crystal  symmetry  method  remark  result
Li6S2Se  I4/mmm  optB88-vdW  -  directional harmonic mean hole mass ⟨1/mh*⟩⁻¹ 0.736 mₑ
MgSnTeO6  P312  PBEsol  doubtful  directional harmonic mean hole mass ⟨1/mh*⟩⁻¹ 3.353 mₑ
ZnPb4SSe4  Imm2  HSE06  -  theoretical minimum direct energy gap 1.098 eV
AlSe  R3m  r²SCAN  doubtful: it includes the strain energy of another functional's geometry  ΔEf -0.84 eV atom⁻¹
Li2YAlO4  I-42m  HSE06  -  theoretical minimum direct energy gap 7.109 eV
GaPS2Se2  C2  PBEsol  -  volume per atom 23.8 A^3/atom
BaSrBiF  P4/nmm  r²SCAN  -  volume per atom 33.1 A^3/atom
BeZnTe2  Pmc21  WC  doubtful: it includes the strain energy of another functional's geometry  relative energy vs. the P-4m2 polymorph 1.50 meV atom⁻¹